Q: What does r2SCAN+rVV10 give for the band of the Si-O stretch of OH bonded to Si (mixed with the motion of the slab's own bonds; the higher in wavenumber of 2 such; 4 modes per cell) at the reacting site before the step O-H* + O-MoOCl3* → (O)2MoOCl2* + HCl (earlier: MoOCl4 binds at O-H and loses Cl as HCl) on amorphous SiO2 with 4.1 OH per nm² (1.5 nm² cell) (remark: such values missed their lab check in r2SCAN+rVV10; one small patch, and a learned potential made the glass)?
A: The position of the band's lowest-lying mode in the harmonic approximation is 990 cm^-1 and the highest harmonic frequency in the band is 1046 cm^-1.